amorphous In-Ga-Zn oxide (In:Ga:Zn = 3:1:1), O atom (bonded to 2 In and 1 Ga; 2.99 Å from the defect) at an O vacancy holding one H (charge +1; as H on metal; the missing O was bonded to 3 In; nearest metals In at 2.0 Å, In at 2.1 Å, In at 2.3 Å, Zn at 2.8 Å and Ga at 3.3 Å) | r2SCAN (remark: such values missed their lab check; a learned potential made the glass; includes a lasting rearrangement of the glass) | ¹⁷O quadrupolar coupling constant C_Q: 4.68 MHz | electric-field-gradient (EFG) asymmetry η: 0.68